{"formula": "SrBaO₄", "sg": "C2", "case": "in the unit cell of SrCaO₄", "xc": "DFT (r2SCAN)", "min. optical phonon freq. at Γ (imag. as negative) [cm⁻¹]": 35.33, "average electronic part of the relative permittivity": 3.507, "long-wavelength refractive index n∞ averaged over polarisation directions": 1.873}
{"formula": "Fe₂CoIr₆", "sg": "P3̄1m", "xc": "WC", "net magnetization [μB/atom]": 0.69}